DFT results

carbon on the silicon site near the interface of nitrided SiO2 on 4H-SiC(11-20), 4H-SiC region, 3.7 Å from interface no. 1, 4 C in the site's first coordination shell by TASK (remark: one site in one model; one charge is only metastable; the same calculation in HSE06 missed its lab check) -> defect level (+1/0) above E_V of 4H-SiC -0.19 eV, defect level (-1/-2) above E_V of 4H-SiC 3.15 eV